First-principles data

- oxygen vacancy (V_O) in the vicinity of the β-Ga2O3(-201)/amorphous SiO2 interface, a-SiO2 side, 1.4 Å from interface 1, site with 2 Si nearest neighbors: HSE06 hybrid DFT (remark: one site in one model; not converged with the cell's size; this method missed its lab check; includes rebonding) 1D configuration coordinate offset ΔQ, charge states +2/0 19.3 amu^½ Å
- RuF(NH2) + F channel of gas-phase RuF2(NH2) dissociation: PBE0-D3(BJ)//ωB97X-D3(BJ) (remark: not checked against measurements; a ground state's spin is unsure) BDE(0 K) 3.85 eV
- free-standing HfO2 slab (parent phase: tetragonal P42/nmc, orientation: (110), cation layers: 6), reference cell for hkl: 3.6 × 3.6 × 5.2 Å, adsorbate loading per face: 1 NH3 per 26 Å²: r2SCAN+rVV10 (remark: not checked against measurements; the film left that phase as it relaxed, and what it became depends on the search; sensitive to the arrangement of H) abs. face-to-face vacuum-level offset 0.00 eV
- InGaZnO4 in the amorphous state, O atom (bonded to 2 Ga and 2 Zn at 1.87 to 2.36 Å), quenched structure 5, no defects: r2SCAN with semicore states (remark: such values missed their lab check; a learned potential made the glass) ¹⁷O quadrupole coupling constant (C_Q) -3.54 MHz
- clean Si(111)-2×2 with adatoms, reaction SiH3Cl(g) → SiH3* + Cl* (dissociative adsorption; SiH3 goes to the Si rest atom and Cl to the Si adatom) at an adatom and the nearest rest atom (bare Si and bare Si), slab area 1.54 nm² per cell: r2SCAN+rVV10 (remark: so low a frequency is only rough) lower bound on the imaginary frequency of the transition state 86 cm-1
- chlorine-passivated germanium (110) surface, reaction GeH4(g) + Cl* → GeH3* + HCl(g) (exchange with a surface group; the two bonds swap partners) at a surface Ge atom, periodic surface cell, 1.36 nm²: ωB97M-V//r2SCAN+rVV10 (remark: not checked against measurements; includes a rearrangement after desorption; includes the strain of a crowded layer) effective energy barrier including the desorption step (largest climb from any state to any later state) 2.70 eV
- step with initial state cyclo[CCCCH(O)CHCH]* and final state CCHCHCH(O)CC* on Mo (321): rev-vdW-DF2 (remark: this method missed its lab check; the barrier may be too low, as DFT didn't follow the whole path) activation barrier relative to the adsorbed reactant 0.66 eV
- amorphous In-Zn-O with In:Zn = 5:1, In atom (with a share of the trapped electrons; neighbours O at 2.13, 2.28 and 2.31 Å; nearest metal In at 3.19 Å; 3.54 Å from the defect) at interstitial H (charge -1; as a hydroxyl; nearest metals Zn at 2.4 Å, Zn at 2.5 Å, In at 2.7 Å, In at 2.7 Å and In at 3.5 Å): HSE06 on r2SCAN geometries (remark: such values missed their lab check, which had only other elements; a learned potential made the glass; it may ionize in a larger cell; metals trap two of the electrons, and in HSE06 such forms are almost never as stable as charge +1; includes a lasting rearrangement of the glass) C_Q(¹¹⁵In) -318 MHz, η (EFG) 0.42
- In-Ga-Zn oxide (amorphous, 1:3:2 metal atomic ratio), Zn atom (bonded to 5 O at 1.94 to 2.25 Å), quenched structure 1, no defects: HSE06 on r2SCAN geometries (remark: such values missed their lab check; a learned potential made the glass) ⁶⁷Zn NQCC (C_Q) -21.4 MHz
- t-phase Hf0.5Zr0.5O2 (P42/nmc) with 9.38% Ca (cation-site basis) and 4.69% compensating O vacancies (O-site basis), σ = 0, single SQS configuration, Zr15Hf14Ca3O61: DFT (PBEsol) (remark: not checked against measurements; the tetragonal cell is distorted, and is tetragonal only on average; nearer to cubic than to tetragonal) smallest pseudocubic lattice constant 5.101 angstrom, intermediate edge length of the pseudocubic cell 5.112 angstrom, max(a_pc, b_pc, c_pc) 5.119 angstrom
- Ca-doped antipolar orthorhombic Pbca HfO2 with 3.12% Ca on the cation sites and 1.56% charge-compensating O vacancies on the O sites, epitaxially strained to the (001) plane of the polar phase at -2% biaxial strain, in its own lowest-energy orientation, single Hf31CaO63 SQS: r2SCAN+rVV10 average Bader charge of Ca 1.58 e, average Bader charge of Hf 2.73 e, average Bader charge of O -1.37 e
- CO overlayer on ScSi(010) (mixed Sc/Si termination, c < a < b), cell cross-section 1.16 nm^2: rev-vdW-DF2 (remark: not checked against measurements; the surface itself rearranges) E_ads per adsorbate at 10.3 nm⁻² (average, negative = bound) -1.09 eV
- HfSiO4 (space group I41/amd), vacancy of Si, charge -1, spin 1/2, about C1 symmetry, nucleus: Hf with 8 O at 1.97 to 2.40 Å, 3.2 Å from the atom with the most spin: DD-PBE0 on HSE06 geometries (remark: the isotropic part lacks core polarization) ¹⁷⁷Hf Fermi contact hyperfine interaction -5.29 MHz, axial part (A∥ − A_iso)/2 of the ¹⁷⁷Hf hyperfine tensor -0.22 MHz
- gas-phase reaction Si(CH3)3(N(CH3)2) + SiF(OH)(OSiH3)2 → Si(CH3)3(OSiF(OSiH3)2) + HN(CH3)2, second reactant: a molecular model of a silanol beside a fluoride; surface modeled: silica: PW6B95-D3(BJ)//ωB97X-D3(BJ) (remark: not checked against measurements) 298 K reaction enthalpy -79.7 kJ/mol
- gas-phase ion-pair formation e⁻ + Ru(acac)(cod) → Ru(cod)⁺ + acac⁻ + e⁻, acac: acetylacetonato, cod: 1,5-cyclooctadiene: r2SCAN-D4//ωB97X-D3(BJ) (remark: not checked against measurements) thermodynamic threshold energy at 0 K 7.70 eV
- In2O3 in the amorphous state, In atom (neighbours O at 2.08, 2.17, 2.24, 2.30 and 2.62 Å; H at 1.81 Å; nearest metal In at 3.21 Å; 1.81 Å from the defect) at an O vacancy holding one H (charge +1; as H on metal; the missing O was bonded to 4 In; nearest metals In at 2.0 Å, In at 2.5 Å, In at 2.6 Å, In at 3.0 Å and In at 3.7 Å): r2SCAN ΔSCF (remark: not checked against measurements; a learned potential made the glass; without the cell's charged background, about 0.2 eV higher per unit of positive charge) In 3d binding energy relative to the average for indium in the defect-free film 0.40 eV